DFT results

When SnFeMgO4 (P4122) is calculated with r²SCAN+U, the modulus of rigidity (G) is 51 GPa and the modulus of elasticity is 136 GPa.
When Ru2TiP3 (Pmn21) is calculated with r²SCAN+rVV10, the ρ is 6.66 g cm⁻³, the energy relative to the most stable decomposition products is 139 meV/atom, the E_coh per atom is 5.60 eV atom⁻¹ and the D(E_F) is 0.52 per eV per atom.
When Fe3Sr2O6Te (I4/mmm) is calculated with hybrid DFT (HSE06), the largest atomic magnetic moment is 3.70 μ_B, the μ_0M is 0.00 T and the ferromagnetic stabilization energy relative to the lowest competing magnetic order is -336 meV per magnetic atom.
We ran r²SCAN+rVV10 on HfSbPS6 (P-1) and found that its calculated minimum direct band gap is 2.23 eV.
We ran r²SCAN+rVV10 on germanium(II) telluride (GeTe) (R-3m) and found that its D(E_F) is 0.055 per eV per atom.
We ran r²SCAN+rVV10 on BiSc2O5 (Pc) and found that its mean atomic volume is 12.8 Å3/atom.
When AlCd2AgS4 (Cmmm) is calculated with r²SCAN+rVV10, the net magnetization is 0.00 μB/atom.
When Co3Ge (P4/mmm) is calculated with DFT (r2SCAN), the largest atomic magnetic moment is 2.16 μ_B, the μ_0M is 1.28 T, the magnitude of the spin polarisation P at the Fermi energy is 51 % and the ferromagnetic stabilization energy relative to the lowest competing magnetic order is 87 meV per magnetic atom.
We ran r²SCAN+rVV10 on Bi3InZn3 (P3) and found that its E_f is 0.01 eV atom⁻¹.
When Ni2Bi (Pnma) is calculated with r²SCAN+rVV10, the E_f is 0.23 eV atom⁻¹.
When Be7Mg3H20 (Pc) is calculated with r²SCANh, the reaction energy for H2 evolution is 0.26 eV per molecule and the first-step weight loss due to H2 release is 9.04 %.
When Rh7IrAl8 (P4/mmm) is calculated with DFT (r2SCAN), the mean atomic volume is 13.2 Å3/atom.